hexagonal Sc4SnC2Se in P-6m2; MACE-MPA-0 (machine-learned potential); Voigt–Reuss–Hill shear modulus: 66.65 GPa; aggregate Young's modulus Y (VRH): 161.3 GPa; C11: 193.0 GPa; C12: 55.81 GPa; C13: 38.85 GPa; C33: 181.8 GPa
orthorhombic RbKAlF5 in Pmmm; vdW-DF3-opt2; Voigt–Reuss–Hill shear modulus: 17.57 GPa; aggregate Young's modulus Y (VRH): 44.14 GPa; ν_H: 0.256; polycrystalline longitudinal sound velocity: 4.212 km/s; transverse elastic wave velocity in the polycrystal: 2.412 km/s
B2 CoGa in Pm-3m; PET-OMAD-S (machine-learned potential); Voigt–Reuss–Hill shear modulus: 61.05 GPa; aggregate Young's modulus Y (VRH): 164.7 GPa; C11: 214.0 GPa; C12: 165.2 GPa; C44: 110.9 GPa; ν_H: 0.349
CsRb3I8 in Cm; r2SCAN; Voigt–Reuss–Hill shear modulus: 2.54 GPa; aggregate Young's modulus Y (VRH): 6.91 GPa; ν_H: 0.363; polycrystalline longitudinal sound velocity: 1.804 km/s; transverse elastic wave velocity in the polycrystal: 0.836 km/s